DFT results

Within r²SCAN, Ni substituting for In (6-fold site) in In3S4 [I41/amd] (1 in 12) is found to have a DOS within ~0.4 eV of EF of 0.168 states/eV per atom and a spin polarization around the Fermi energy of -27.14 %.